Within GGA-PBEsol, InGaAl2O6 (No. 146) is found to have an electron effective mass of 0.27 mₑ.
w-BN (10-10) (No. 186) (thickness t = 6.6 Å) was studied in GGA-PBEsol, where its average nearest-neighbor distance equals 1.418 Å, its film thickness (nucleus to nucleus) equals 7.986 Å and its minimum atomic pair distance r_min equals 1.418 Å.
Bi4Se5Te (No. 12) was studied in PBE+D3(BJ), where its heat of formation equals -0.3 eV/atom.
Within optB88-vdW, indium on the tin site (InSn) in SnPtTe4 (No. 10) (substituted fraction x = 1/4) is found to have an electronic density of states near the Fermi level (within about 0.4 eV) of 0.373 states/eV per atom.
Within MS2, a sheet of Pt2Pd2Se4TeS3 (remark: doubtful) is found to have an ionization potential of 5.6 eV.
In experiments on SnCu (P63/mmc), a = 4.198, c = 5.096 Å (NiAs type). Within GGA-PBE, NiAs-type SnCu is found to have a lattice constant a of 4.195 Å, a lattice parameter c of 5.071 Å, a ρ of 7.831 g/cm³, an average nearest-neighbor distance of 2.635 Å and a minimum atomic pair distance r_min of 2.536 Å.
NaCd2Ga (No. 216) was studied in GGA-PBE (remark: doubtful), where its electronic density of states near the Fermi level (within about 0.4 eV) equals 0.337 states/eV per atom.
Within PBE+D3(BJ), antimony on the tin site (SbSn) in α-SnO (No. 129) (substituted fraction x = 1/16) is found to have an electronic density of states near the Fermi level (within about 0.4 eV) of 0.067 states/eV per atom.
In2SeS (P4/mmm) was studied in PET-MAD-S 1.6 (machine-learned potential), where its average volume per atom equals 24 Å3/atom.
LiHg3 (0001) (No. 194) (thickness t = 7.1 Å) was studied in WC, where its electronic density of states near the Fermi level (within about 0.2 eV) equals 0.408 states/eV per atom.
The (110) surface of L10 AuCu (P4/mmm) (12.3 Å film) was studied in r²SCAN, where its E_vac − EF equals 4.9 eV.
A neutral oxygen vacancy (VO) in CuO (No. 131) (simulation box of 32 atoms) was studied in GGA-PBE, where its electronic density of states near the Fermi level (within about 0.4 eV) equals 0.586 states/eV per atom.